Compound; Space group; System; Method; Remark; Result
Pd₃Ni₃GeSi₂; No. 174; -1% biaxial strain parallel to (0001); GGA-PBEsol; -; perpendicular strain ε⊥ along the (0001) normal 1.621 %
CdMnSeTe; No. 160; spin polarization neglected; r²SCAN; -; volume per atom 25.2 Å3/atom
LaMnRuSi₂; No. 119; +3% strain applied along the [100] axis; DFT-LDA; -; "D(E) averaged from about 0.2 eV below to about 0.2 eV above EF 0.761 states/eV per atom; spin polarisation of the electronic states near the Fermi level -31.37 %; largest atomic spin magnetic moment 2.190 μ_B"
Sr₄Mg₃NiF₁₆; No. 8; -; PBE+U; -; largest atomic spin magnetic moment 1.850 μ_B
ScBiAl₂O₆; No. 146; +1% biaxial strain parallel to (0001); GGA-PBE; -; "length of lattice vector a 5.325 Å; c-axis lattice parameter 13.29 Å; D_calc 6.164 g cm⁻³; average distance from each atom to its closest neighbor 1.983 Å; shortest O–X distance (X in the first shell) 1.897 Å; distance from O to its farthest first-shell neighbor 2.359 Å"
TiTa₂NbCo₈; No. 160; -; DFT-LDA; doubtful: it includes the strain energy of another functional's geometry; heat of formation -0.33 eV atom⁻¹
InNa₃O₂; No. 47; -; GGA-PBEsol; -; volume per atom 17.2 Å3/atom
LaYV₂O₆; No. 123; -; GGA-PBE; not the ground state; D(E) averaged from about 0.2 eV below to about 0.2 eV above EF 0.668 states/eV per atom
C15 TiCo2; Fd-3m; -; GGA-PBE; -; largest atomic spin magnetic moment 0.706 μ_B
Zr2GeSiS2; P-4m2; +1.6% biaxial strain in the (001) plane, other dimensions held; GGA-PBEsol; -; "E_strained − E_unstrained 8.733 meV per atom; average in-plane stress (tensile positive) 5.003 GPa"
In₄AlN₂Sb₃; No. 160; -; GGA-PBE; doubtful; D(E) averaged from about 0.2 eV below to about 0.2 eV above EF 0.217 states/eV per atom
Sr₂TaSnO₆; No. 12; -; SevenNet-l3i5 (machine-learned potential); -; volume per atom 14.4 Å3/atom
Fe₃Co₃Pb₂C₂; No. 47; +1% biaxial strain parallel to (100); GGA-PBEsol; -; "length of lattice vector a 3.823 Å; unit cell dimension b 3.902 Å; c-axis lattice parameter 7.812 Å; D_calc 11.15 g cm⁻³; average distance from each atom to its closest neighbor 2.089 Å; shortest Fe–X distance (X in the first shell) 1.911 Å"
In₂S₃; -; 2D sheet; HSEsol; -; E_vac − E_VBM 6.51 eV
WMoS4; Pm; -1% biaxial strain in the (001) plane; DFT-LDA; -; mh* (harmonic average over directions) 0.690 mₑ
BaCaHf₂O₆; No. 121; under 4.5 GPa; GGA-PBEsol; -; "length of lattice vector a 5.650 Å; c-axis lattice parameter 8.251 Å; D_calc 7.948 g cm⁻³; average distance from each atom to its closest neighbor 2.163 Å; shortest Hf–X distance (X in the first shell) 2.063 Å; distance from Hf to its farthest first-shell neighbor 2.064 Å"